Calculated properties

compound & space group & theory & remark & energy of formation [eV per atom] & experimental value \\
\hline
trigonal Mg2VO3 & No. 164 & r2SCAN & doubtful: a missing or small moment may come from starting with too little spin, or none & -2.60 & - \\
tetragonal Ca2Ag5Al2 & No. 123 & PET-OMAD-S (machine-learned potential) & - & -0.21 & - \\
orthorhombic ordered Nb2WSi1.5Ge0.5 & No. 74 & HSE06 & doubtful: it includes the strain energy of another functional's geometry & -0.50 & - \\
CaH2 & Fm-3m & SevenNet-l3i5 (machine-learned potential) & - & -0.57 & CaH2 (Pnma): formation enthalpy = -186.2 kJ/mol (298 K) \\
tetragonal V5Se4 & No. 87 & BEEF-vdW & doubtful: it includes the strain energy of another functional's geometry & -0.58 & - \\
tetragonal Hf2Ir2Co2InSn & No. 115 & r2SCAN & - & -0.62 & - \\
Ag3TlGa2Te6 & I-4 & PBEsol & - & -0.17 & - \\
C14Cl8S2 & P21/c & rVV10 & - & -0.11 & - \\